Simulation summary

rev-vdW-DF2 on r2SCAN+rVV10 geometries run on one Pb atom on suspended single-layer 1H-MoTe2 containing one Mo vacancy (remark: not checked against measurements; leaving the opening costs more) finished: permeation barrier across the sheet, referenced to the lowest-energy site = 1.60 eV